Calculated properties

| compound | space group | case | theory | Ti-Al bond length (most elongated bond of this type) under a shear strain of 17.5% [angstrom] | Ti-Al bond length (most elongated bond of this type) under a shear strain of 21% [angstrom] | Ti-Al bond length (most elongated bond of this type) under a shear strain of 22.8% [angstrom] | Ti-Al bond length (most elongated bond of this type) under a shear strain of 23.6% [angstrom] | Ti-Al bond length (most elongated bond of this type) under a shear strain of 24.1% [angstrom] |
|---|---|---|---|---|---|---|---|---|
| Al$_{3}$Ti | I4/mmm, #139 | D0₂₂, ideal shear in the (001)[010] system, relaxed (other stresses zero) | r2SCAN | 3.212 | 3.297 | 3.343 | 3.368 | 3.385 |